At the PBEsol level, monoclinic Cl4 F2 K1 Rb1 Si1 [Cm, #8] shows an electron effective mass m* of 0.61 m0.

At the rVV10 level, V4I5Br3 [Cm] (remark: not the ground state; doubtful) shows an electron effective mass m* of 1.51 m0.

At the PBEsol level, SnSiS2Se2 [C2] (remark: doubtful) shows an electron effective mass m* of 0.31 m0.

At the AM05 level, rhombohedral As2 Au6 O6 S1 Se1 [R3, #146] (remark: doubtful) shows an electron effective mass m* of 0.82 m0.

According to rVV10, monoclinic Bi1 Br2 Sb1 Te2 [Pm, #6] has an electron effective mass m* of 0.18 m0.

At the PBEsol level, monoclinic As4 Cd1 Sr4 Zn1 [Cm, #8] shows an electron effective mass m* of 0.10 m0.

According to AM05, rhombohedral Cd3 Mg2 S1 Te4 [R3m, #160] has an electron effective mass m* of 0.11 m0.

At the BEEF-vdW level, Cu2SiSeTe2 [Cmc21] (remark: doubtful) shows an electron effective mass m* of 0.45 m0.